An inhibitor layer of (dimethylamino)trimethylsilane (bound by SiMe3(NMe2) + H* → SiC3H9* + C2H7N) on OH-covered Cu$_{2}$O(100) (5.6 bridging OH per nm²), a model for native Cu oxide (1.43 nm² slab cell, inhibitor loading 0.7 molecules/nm²) was studied in r²SCAN+rVV10, where its highest occupied state of the slab referenced to the vacuum level equals -4.04 eV and its E$_{CBM}$ − E$_{vac}$ of the slab equals -2.88 eV.

Within r²SCAN+rVV10, the (0001) surface of β-Si$_{3}$N$_{4}$ with 6.0 NH$_{2}$ nm⁻² and 6.0 NH nm⁻² (A = 1.50 nm² per surface cell) is found to have an E$_{VBM}$ − E$_{vac}$ of the slab of -4.25 eV and an E$_{LUMO}$ − E$_{vac}$ of the slab of -0.52 eV.